Computed values

solid Co(C12H28NP2Se2)2 (C12H28NP2Se2 has SMILES CC(C)P(=[Se])(N=P([Se-])(C(C)C)C(C)C)C(C)C), crystal of discrete molecules packed in P-1, 2 f.u. in the primitive cell / rev-vdW-DF2 (remark: this method missed its lab check on differences between like compounds; this functional's sublimation energies depend on the pseudopotentials) / static sublimation energy (no vibrations) 213.5 kJ/mol / sublimation enthalpy at 298 K (estimated as the static energy minus 2RT) 208.5 kJ/mol / energy to separate the crystal into unrelaxed molecules 226.8 kJ/mol / energy change of a free molecule on relaxing from its shape in the crystal -13.3 kJ/mol
gaseous FeC8H28N2Si4, the monomer of Fe2(C4H14NSi2)4 (C4H14NSi2 has SMILES C[SiH](C)[N-][SiH](C)C), corresponding to the crystal of space group P-1 with a primitive cell of 1 formula unit / rev-vdW-DF2 (remark: the crystal's bond lengths may be wrong, to judge by measurements) / lowest harmonic wavenumber 11 cm-1
La2O3(0001) (hexagonal phase, clean surface), Mo atom (in F5Mo; bonded to 5 F, and to O of the surface) of reacted MoF6 (split into F5MoO (with O from the slab, on La) and F (on La)), θ = 0.83 nm⁻² / PBEsol ΔSCF on r2SCAN+rVV10 geometries (remark: its lab check passed, but had no case like this; its calibration, in a metal, may not carry over; other products may be lower; a little less sure, as it converged slowly; functionals disagree widely; less sure for a transition metal in a compound) / core-level Mo 3d5/2 binding energy (from the vacuum level of the adsorbate-free surface, calibrated to one measured line) 237.52 eV
a free-standing (101) film of 6 cation layers cut from anatase (I41/amd) TiO2, 2×1 cell, bare, doped with 1 Zn for Ti and 1 O vacancy per 39 Å² cell, dopants in the second cation layer / LDA on r2SCAN+rVV10 geometries (remark: not checked against measurements) / solution energy (taking up wurtzite ZnO and giving off rutile TiO2) 1.748 eV per Zn / change on doping in the vacuum-level step (face near the dopants minus far face) -0.28 eV